Calculated properties

Compound, Symmetry, Functional, Formation energy [eV per atom]
tetragonal Ta2Nb2GeSi, P4mm, BEEF-vdW, -0.35
orthorhombic SnGaAg2Sr, Imm2, optB88-vdW, -0.31
tetragonal In4Sc3Y, I4/mmm, r²SCAN, -0.55
rhombohedral ScBiSb2S6, R3m, rVV10, -0.79